{"compound": "Si28B6P4O75 glass (a borophosphosilicate with Si, B and P in the atomic proportions 14:3:2)", "system": "one Ne atom, site of lowest insertion energy in one supercell, nearest atom of the unperturbed glass 2.86 Å from its center, tightest contact Ne–O 2.88 Å", "method": "rev-vdW-DF2 on r²SCAN+rVV10 geometries", "remark": "not checked against measurements; the glass is a bond-switching model", "gas insertion energy E_ins (w.r.t. the free gas, negative for binding) [eV]": -0.10}
{"compound": "6-atom Ru nanocluster on a single-layer 1T-PtSe2 nanosheet", "system": "without surface reaction", "method": "r²SCAN+rVV10", "remark": "this method missed its lab check; rests on an intact structure that is metastable against reacting with the surface; the flat form isn't level", "energy of the heaped or upright form less the flat-lying form [eV]": -1.65}